With LDA, we obtain for Mg2ScPb [P4/mmm] a frequency of the lowest Γ-point optical mode (negative values denote imaginary frequencies) of 128.8 cm^-1.